Simulation summary

| compound | space group | functional | enthalpy of formation [eV/atom] |
|---|---|---|---|
| CsCoRuAs₂ | #119 | DFT-r2SCAN | -0.5 |
| PtBr2F | Immm | optB86b-vdW | -0.6 |
| AgAuSe | #69 | DFT-HSE06 | -0.2 |
| Zr₃Ru₃As₂Te | #189 | DFT-r2SCAN | -0.8 |